First-principles data

| crystal | case | method | remark | Bader charge on Ne [e] | maximum host-atom displacement [Å] | ΔE<sub>strain</sub> of the amorphous host [eV] |
|---|---|---|---|---|---|---|
| amorphous SiO2 | one Ne atom, at one cell's lowest site, centred 2.82 Å from the nearest atom of the undisturbed glass, closest contact Ne to O 2.84 Å, at rest | r2SCAN+rVV10 | a learned potential made the glass | -0.02 | 0.02 | 0.00 |
| amorphous Si4O5N2 | one Ne atom, at one cell's lowest site, centred 2.74 Å from the nearest atom of the undisturbed glass, closest contact Ne to O 2.77 Å, at rest | r2SCAN+rVV10 | a learned potential made the glass | -0.02 | 0.04 | 0.00 |
| amorphous Si2N2O | one Ne atom, at one cell's lowest site, centred 2.74 Å from the nearest atom of the undisturbed glass, closest contact Ne to O 2.76 Å, at rest | r2SCAN+rVV10 | a learned potential made the glass | -0.02 | 0.02 | 0.00 |
| porous organosilica glass (SiCOH) with Me/Si = 2/3 (simulation cell: Si<sub>27</sub>C<sub>18</sub>O<sub>45</sub>H<sub>54</sub>) | one Ne atom, lowest-energy interstitial site of one cell, centre 2.98 Å from the nearest pristine host atom, shortest contact with the host Ne···H 2.98 Å, static configuration | r2SCAN+rVV10 | the glass is a bond-switching model | -0.01 | 0.04 | 0.00 |
| amorphous Si3N4 | one Ne atom, at one cell's bottleneck, in a ring of 5 Si and 5 N atoms, centred 1.69 Å from the nearest atom of the undisturbed glass, closest contact Ne to N 2.07 Å, at the transition state | r2SCAN+rVV10 | a learned potential made the glass | -0.09 | 0.39 | 1.20 |
| phosphosilicate glass (P/Si molar ratio 0.125, simulated as Si<sub>32</sub>P<sub>4</sub>O<sub>74</sub>) | one Ne atom, TS geometry, bottleneck site of one supercell, within a ring formed by 5 Si, 1 P and 6 O atoms, centred 2.13 Å from the closest atom of the undistorted network, shortest contact Ne···O = 2.40 Å | r2SCAN+rVV10 | the glass is a bond-switching model | -0.03 | 0.33 | 0.19 |